DFT results

crystal & symmetry & system & functional & remark & result \\
\hline
dehydroxylated pyrophyllite (Al$_{2}$Si$_{4}$O$_{11}$) & P$\bar{1}$ & nitrogen incorporated on the oxygen sublattice, 2i, frac. coords. 0.4 0.18 0.63, growth conditions minimizing the defect's E$_{form}$ & r²SCAN+rVV10 with HSE06 band edges & - & formation energy with Fermi level at valence band top (charge +1) 3.66 eV \\
Ba$_{3}$(BO$_{3}$)P & P6$_{3}$/mmc & gadolinium incorporated on the barium sublattice, 2b (0 0 0.25), allowed μ$_{i}$ giving the lowest defect E$_{form}$ & r²SCAN with HSE06 band edges & further charges may be stable & formation energy with Fermi level at valence band top (charge +1) -0.45 eV; formation energy with Fermi level at valence band top (charge 0) 1.77 eV \\
SrCaSn & Pnma & manganese incorporated on the calcium sublattice, Δμ at the growth limit of lowest defect ΔH$_{f}$ & r²SCAN with HSE06 band edges & - & formation energy with Fermi level at valence band top (charge 0) 0.55 eV \\
Hg6Si2O7 & C2/m & Cl on O's site, site 8j at 0.19 0.18 0.26, in equilibrium with the phases into which the crystal would decompose & r²SCAN with HSE06 band edges & - & formation energy with Fermi level at valence band top (charge +1) 1.08 eV \\
Ga$_{7}$AlAs$_{8}$ & F$\bar{4}$3m & manganese incorporated on the gallium sublattice, 4a (0, 0, 0), allowed μ$_{i}$ giving the lowest defect ΔH$_{f}$ & r²SCAN with HSE06 band edges & further charges may be stable & formation energy with Fermi level at valence band top (charge 0) 1.06 eV; formation energy with Fermi level at valence band top (charge -1) 1.35 eV \\
Ba$_{4}$Nb$_{2}$TeO$_{12}$ & R3m & iron incorporated on the niobium sublattice, 3a (0, 0, 0.29), allowed μ$_{i}$ giving the lowest defect ΔH$_{f}$ & r²SCAN with HSE06 band edges & - & formation energy with Fermi level at valence band top (charge 0) 2.09 eV; formation energy with Fermi level at valence band top (charge -1) 3.56 eV; formation energy with Fermi level at valence band top (charge -2) 5.07 eV; formation energy with Fermi level at valence band top (charge -3) 8.58 eV; formation energy with Fermi level at valence band top (charge -4) 11.30 eV \\
PrInO$_{3}$ & Pnma & thulium incorporated on the praseodymium sublattice, Δμ at the growth limit of lowest defect ΔH$_{f}$ & r²SCAN with HSE06 band edges & further charges may be stable & formation energy with Fermi level at valence band top (charge 0) 0.58 eV \\
Hf3O3N2 & Cm & S on N's site, site 2a at 0.82 0 0.06, in the growth that favours it most & r²SCAN with HSE06 band edges & - & formation energy with Fermi level at valence band top (charge +1) -1.12 eV \\
AlN & F-43m & V on Al's site, in the growth that favours it most & r²SCAN with HSE06 band edges & - & formation energy with Fermi level at valence band top (charge +1) -1.19 eV \\
NaRhZrO$_{4}$ & Imma & antisite rhodium on the sodium sublattice, Δμ at the growth limit of lowest defect ΔH$_{f}$ & r²SCAN with HSE06 band edges & further charges may be stable & formation energy with Fermi level at valence band top (charge +1) 0.44 eV \\
Ta$_{2}$O$_{3}$(TeO$_{3}$)$_{2}$ & P2$_{1}$/c & terbium incorporated on the tellurium sublattice, 4e site at (0.46, 0.06, 0.83), most favorable growth conditions for the defect & r²SCAN with HSE06 band edges & - & formation energy with Fermi level at valence band top (charge +2) -0.52 eV \\
L-Mg$_{2}$NF & - & sulfur incorporated on the nitrogen sublattice, Δμ at the growth limit of lowest defect ΔH$_{f}$ & r²SCAN with HSE06 band edges & further charges may be stable & formation energy with Fermi level at valence band top (charge +1) -0.74 eV \\
alpha-TiNI & Pmmn & oxygen incorporated on the nitrogen sublattice, atomic chemical potentials pinned by the products of host decomposition & r²SCAN+rVV10 with HSE06 band edges & further charges may be stable & formation energy with Fermi level at valence band top (charge 0) 0.09 eV \\
scheelite-type BaWO$_{4}$ & I4$_{1}$/a & chlorine incorporated on the oxygen sublattice, Δμ at the growth limit of lowest defect ΔH$_{f}$ & r²SCAN with HSE06 band edges & - & formation energy with Fermi level at valence band top (charge +1) -2.02 eV \\
PtIn$_{6}$Ge$_{2}$O$_{9}$ & Fm$\bar{3}$m & germanium self-interstitial, Δμ at the growth limit of lowest defect ΔH$_{f}$ & r²SCAN with HSE06 band edges & - & formation energy with Fermi level at valence band top (charge +4) 0.08 eV; formation energy with Fermi level at valence band top (charge +3) 1.20 eV \\
C & Fd-3m & Ir on C's site, in the growth that favours it most & r²SCAN with HSE06 band edges & - & formation energy with Fermi level at valence band top (charge +1) 8.25 eV; formation energy with Fermi level at valence band top (charge 0) 11.60 eV; formation energy with Fermi level at valence band top (charge -1) 16.04 eV; formation energy with Fermi level at valence band top (charge -2) 22.30 eV \\